| Crystal | Symmetry | Method | Effective mass of electrons [m0] |
|---|---|---|---|
| LiMn(PO4)F | P-1 | r2SCAN+U | 3.30 |
| Nb2FePdSn2 | I-42d | r2SCAN | 1.10 |
| RbGd₂CuSe₄ | Cmcm | r2SCAN+rVV10 | 0.73 |
| ZnIn2Se3S | P1 | r2SCAN+rVV10 | 0.17 |
| CaSi2B2O8 | P-1 | r2SCAN | 0.97 |
| CsPCl6 | R-3m | r2SCAN+rVV10 | 0.96 |
| RbSc(CO₃)₂ | C2/c | r2SCAN | 1.40 |
| SrGe₂Br₆ | P2₁/c | r2SCAN+rVV10 | 1.20 |
| SrCa4S5 | C2/m | r2SCAN | 0.43 |
| PbNpO₂(TeO₃)₂ | C2/m | r2SCAN+rVV10 | 4.20 |
| Sr₁₀N₅BrCl₄ | R-3m | r2SCAN | 0.63 |
| CsK₂OI | P4/mmm | r2SCAN+rVV10 | 0.38 |
| (NH₄)₄(CO₃)(HCO₃)₂·H₂O | Fmm2 | r2SCAN+rVV10 | 0.65 |
| Na₃Zn₂AuO₆ | C2/m | r2SCAN | 3.20 |
| Sr₅SeS₄ | C2/m | r2SCAN+rVV10 | 0.41 |
| InIrSe₃ | C2/m | r2SCAN | 0.30 |
| PmCuMgSe3 | P21/m | r2SCAN | 0.45 |
| AgAlSnSe4 | I-4 | r2SCAN+rVV10 | 0.22 |
| Li₂SrZnF₆ | R3 | r2SCAN | 0.62 |
| Rb₃I₂Br | Immm | r2SCAN+rVV10 | 0.36 |
| Tl₃HoI₆ | C2 | r2SCAN+rVV10 | 0.61 |
| La2Ni2O5 | P42/m | r2SCAN+U | 2.60 |
| HgHfSe₂ | R3m | r2SCAN+rVV10 | 0.38 |
| TlIrIO₆ | P312 | r2SCAN | 5.80 |
| C₁₂H₁₂O₃ | P-1 | r2SCAN+rVV10 | 3.70 |
| AgTaWO₆ | P-31c | r2SCAN | 2.30 |
| Ba₂Pu₃O₈ | C2/m | r2SCAN | 23.00 |
| Ba₅Gd₈Co₄O₂₁ | I4/m | r2SCAN+U | 2.70 |
| rock-salt CsF | Fm-3m | r2SCAN | 0.45 |
| LiMnBO₃ | P-6 | r2SCAN+U | 0.52 |
| RbNaTeCl₆ | P312 | r2SCAN+rVV10 | 2.10 |
| YScO₃ | P6₃cm | r2SCAN | 0.99 |